| formula | symmetry | system | theory | result | experiment |
|---|---|---|---|---|---|
| MnP-type NiGe(100) surface | - | slab thickness = 5.3 Å | DFT (PBEsol) | DOS within ~0.2 eV of E_F 0.629 states/eV per atom | - |
| chalcopyrite CdSnAs2 | I-42d | (110) surface, 6.5 Å film | DFT (PBEsol) | EA 4.73 eV | CdSnAs2 (I-42d): electron affinity 4.9 eV |
| rhombohedral MgAu | R-3m, rhombohedral | - | WC | computed VBM–CBM gap 0.00 eV | - |
| TaMo4 | - | (0001) film, about 14 Å thick ({111} on the underlying cubic axes), with Re for the outermost Mo | DFT (LDA) | workfunction 4.79 eV | - |